HSE gives CaAlSiN3 (space group P21) an electron effective mass of 1.02 m_e.